Calculated properties

MoGe [Pm-3m], on the lattice of MoSi by HSE06 (remark: without LO-TO splitting) -> highest-frequency Γ mode without LO–TO splitting 240 1/cm
TaAu [Cmme] by HSE06 (remark: without LO-TO splitting) -> highest-frequency Γ mode without LO–TO splitting 187 1/cm
CrMo3Ru2 [R-3m, #166], +2.4% biaxial strain parallel to (11-20) by PBEsol (remark: without LO-TO splitting) -> highest-frequency Γ mode without LO–TO splitting 379 1/cm
BaAuCu [P-6m2, #187] by HSE06 (remark: without LO-TO splitting) -> highest-frequency Γ mode without LO–TO splitting 133 1/cm